DFT results

| crystal | system | method | remark | result |
|---|---|---|---|---|
| bare Cu(111) | tricarbonyl(trimethylenemethane)ruthenium adsorbed on a full inhibitor layer of trichloro(propyl)silane (bound by Si(nPr)Cl3 → SiC3H7Cl2* + Cl*; 2.0 per nm²), 1.48 nm² cell | r²SCAN+rVV10 | - | shortest H(molecule)–H(inhibitor) distance 2.25 Å; z-position of the precursor Ru relative to the top heavy atom of the undisturbed layer 2.3 Å; net molecular charge in the adsorbed state (Bader partitioning) -0.01 e |
| clean TiN (100) facet | (1-ethyl-1,4-cyclohexadiene)(ethylbenzene)ruthenium adsorbed on a full inhibitor layer of acetylacetone (enol) (bound by Hacac → C5H7O2* + ½ H2; 3.4 per nm²), 1.78 nm² cell | r²SCAN+rVV10 | - | shortest H(molecule)–H(inhibitor) distance 2.13 Å; z-position of the precursor Ru relative to the top heavy atom of the undisturbed layer 4.0 Å; net molecular charge in the adsorbed state (Bader partitioning) -0.01 e |
| bare ruthenium(0001) | (cyclopentadienyl)tris(dimethylamido)hafnium adsorbed on a full inhibitor layer of butylphosphonic acid (bound by BuPO3H2 → PC4H10O3* + ½ H2; 5.7 per nm²), 1.57 nm² cell | r²SCAN+rVV10 | the reference layer relaxed to a lower form | shortest H(molecule)–H(inhibitor) distance 2.28 Å; z-position of the precursor Hf relative to the top heavy atom of the undisturbed layer 2.9 Å; net molecular charge in the adsorbed state (Bader partitioning) 0.01 e |
| bare tungsten(110) | (cyclopentadienyl)tris(dimethylamido)hafnium adsorbed on a full inhibitor layer of butylamine (bound by BuNH2 → C4H10N* + ½ H2; 6.1 per nm²), 1.48 nm² cell | r²SCAN+rVV10 | - | shortest H(molecule)–H(inhibitor) distance 2.25 Å; z-position of the precursor Hf relative to the top heavy atom of the undisturbed layer 4.0 Å; net molecular charge in the adsorbed state (Bader partitioning) 0.01 e |
| amorphous SiO2 film surface with an areal OH density of 4.1/nm² | methoxo(methyl)bis(methylcyclopentadienyl)hafnium adsorbed on a full inhibitor layer of (dimethylamino)trimethylsilane (bound by SiMe3(NMe2) + H* → SiC3H9* + C2H7N; 2.8 per nm²), 1.45 nm² cell | r²SCAN+rVV10 | one patch of a glass that a learned potential made; the slab has a lower form | shortest H(molecule)–H(inhibitor) distance 2.14 Å; z-position of the precursor Hf relative to the top heavy atom of the undisturbed layer 2.3 Å; net molecular charge in the adsorbed state (Bader partitioning) 0.00 e |